- adsorbate-free β-Si3N4(0001), surface Si atom (bonded to 3 N, and to Cl of the adsorbate; 0.1 Å below the adsorbate-free surface's top heavy atom; one of 3 alike) beside the adsorbed product of the step HfCl3* → HfCl2* + Cl* (earlier: HfCl4 dissociates at its bond to Cl), 0.67 nm⁻² coverage: r²SCAN+rVV10 (remark: the surface is metastable, as it has a lower form; the product may have lower forms) shortest bond length Si-N 1.68 Å, longest bond length Si-N 1.81 Å, bond length Si-Cl (to the adsorbate) 2.02 Å